Calculated properties

Task: estimate the DSH result for yttrium gold selenide (YAuSe2) (No. 12).
Answer: calculated band gap 2.78 eV

Task: estimate the AM05 result for Zr2InAs (R3m).
Answer: volume 22.0 Å³/atom

Q: What does vdW-DF-cx give for V2WRh (P4/mmm)?
A: The volume is 13.9 Å³/atom.

As measured, ZnSiAs2 (I-42d) at ambient pressure has a smallest direct gap of 2.12 eV (300 K, reflectance spectra).
Task: estimate the r2SCAN result for chalcopyrite ZnSiAs2 (I-42d) (at 0.5 GPa).
Answer: calculated smallest direct gap 1.416 eV